{"formula": "Bi2Sb2S3Se3", "sg": "R3m", "xc": "PET-OMat-S+D3(BJ) (machine-learned potential)", "average volume per atom [Å^3/atom]": 26.1}